With PBE, we obtain for Ge2SiN4 (space group I-42d, #122) ((001) biaxial strain, ε = -2%) a strain energy per atom of 7.749 meV atom⁻¹ and a mean in-plane stress (negative in compression) of -5.395 GPa.
With r2SCAN, we obtain for ScAuSi (space group P-6m2, #187) ((0001) biaxial strain, ε = -1.5%) a strain energy per atom of 8.331 meV atom⁻¹ and a mean in-plane stress (negative in compression) of -5.077 GPa.
With SevenNet-0 (machine-learned potential), we obtain for Rh2NiCu2Al5 (space group C2/m, #12) (+1.6% strain along [010], no Poisson relaxation) a strain energy per atom of 2.086 meV atom⁻¹ and a uniaxial stress (tension positive) of 2.903 GPa.
Calculations on YScAlN3 (space group P3m1) (-2.4% biaxial strain in the (10-10) plane) with PET-MAD-S 1.6 (machine-learned potential) yield a strain energy per atom of 16.68 meV atom⁻¹ and a mean in-plane stress (negative in compression) of -10.31 GPa.
Calculations on BaCo2Bi2O (space group P4/mmm, #123) ((001) biaxial strain, ε = -1.5%) with MACE-MPA-0 (machine-learned potential) yield a strain energy per atom of 3.312 meV atom⁻¹ and a mean in-plane stress (negative in compression) of -1.429 GPa.
Calculations on Pd3AuCu4 (space group Pmm2, #25) (-1% strain applied along the [001] axis) with PET-OMat-S (machine-learned potential) yield a strain energy per atom of 0.625 meV atom⁻¹ and a uniaxial stress (tension positive) of -1.482 GPa.
Calculations on hexagonal-diamond Ge (space group P63/mmc) (+2.4% biaxial strain in the (0001) plane) with PBE yield a strain energy per atom of 12.14 meV atom⁻¹ and a mean in-plane stress (negative in compression) of 3.248 GPa.
Calculations on ordered Si2.5Ge0.5C2 (space group Cm, #8) ((001) biaxial strain, ε = +0.8%) with PET-OMAD-S (machine-learned potential) yield a strain energy per atom of 1.694 meV atom⁻¹ and a mean in-plane stress (negative in compression) of 2.819 GPa.
Calculations on ordered AlP0.875As0.125 (space group Pmm2, #25) (-1% strain applied along the [010] axis) with MACE-MPA-0 (machine-learned potential) yield a strain energy per atom of 0.762 meV atom⁻¹ and a uniaxial stress (tension positive) of -1.181 GPa.
With LDA, we obtain for MoSeTe (space group P6_3mc, #186) ((0001) biaxial strain, ε = +1.6%) a strain energy per atom of 6.401 meV atom⁻¹ and a mean in-plane stress (negative in compression) of 2.984 GPa.
With GFN1-xTB (tight binding), we obtain for a two-dimensional structure of MoSSe (+2% in-plane uniaxial strain perpendicular to the shortest lattice vector, other dimensions fixed) a strain energy per atom of 3.083 meV atom⁻¹ and a uniaxial stress (tension positive) of 1.512 N/m.
Calculations on MoRu9 (space group P-6m2, #187) ((0001) biaxial strain, ε = -1.5%) with r2SCAN (remark: doubtful) yield a strain energy per atom of 13.83 meV atom⁻¹.